DFT results

Ag$_{3}$Sn$_{2}$Te$_{5}$ (R$\bar{3}$m, No. 166) was studied in r2SCAN+rVV10, where its crystal density equals 7.48 g/cm^3, its signed distance to the hull of all other phases (positive above) equals 27 meV per atom, its energy of cohesion equals 3.05 eV atom⁻¹ and its electronic DOS g(E$_{F}$) equals 0.54 per eV per atom.
Within r²SCAN, fluorite-type SrCl$_{2}$ is found to have an E$_{f}$ of -2.85 eV atom⁻¹. When it is measured, the formation enthalpy is -836 kJ/mol (cubic).
Within r2SCAN+rVV10, AcSbS$_{3}$ (P2$_{1}$/c, No. 14) is found to have a theoretical minimum direct energy gap of 2.05 eV.
Fe$_{3}$Ir$_{4}$Ga (P4/mmm, No. 123) was studied in r²SCAN (remark: not an altermagnet), where its degree of spin polarisation of a current flowing in the best direction equals 0.00 %, its largest altermagnetic splitting between spin-up and spin-down bands equals 0.00 eV and its mean altermagnetic band splitting equals 0.000 eV.
Tc2As3 (P-1) was studied in HSE, where its −ΔE$_{rxn}$ for O$_{2}$ uptake equals 3.89 eV per molecule and its relative mass taken up as O$_{2}$ in the first step equals 32.3 %.
Na$_{3}$BI$_{6}$ (C2/m, No. 12) was studied in r²SCAN, where its shear modulus G equals 4 GPa and its Young's modulus E equals 11 GPa.
Na$_{5}$LiB$_{6}$O$_{12}$ (C2, No. 5) was studied in r²SCAN, where its crystal density equals 2.50 g/cm^3, its signed distance to the hull of all other phases (positive above) equals 23 meV per atom and its energy of cohesion equals 5.69 eV atom⁻¹.
Cu$_{2}$ZnAs$_{2}$ (P3m1, No. 156) was studied in r2SCAN+rVV10, where its V/N equals 17.1 Å³/atom.
RuAg3Cl6 (P-31c, No. 163) was studied in r2SCAN+rVV10, where its maximum atomic magnetic moment μ$_{max}$ equals 0.72 Bohr magnetons, its volume magnetization μ$_{0M}$ equals 0.00 T and its min(E$_{non}$-FM) − E$_{FM}$ equals -2 meV per magnetic atom.
Rb3Fe2GaO6 (P21) was studied in r²SCAN, where its shear modulus G equals 22 GPa and its Young's modulus E equals 60 GPa.
Within r2SCAN+rVV10, Ba$_{2}$Hg$_{6}$Sc$_{3}$CrOs$_{4}$O$_{24}$ (R$\bar{3}$, No. 148) is found to have a shear modulus G of 73 GPa and a Young's modulus E of 193 GPa.
Within r²SCAN, Zr$_{2}$Re$_{3}$Zn (R$\bar{3}$m, No. 166) is found to have an E$_{f}$ of -0.38 eV atom⁻¹.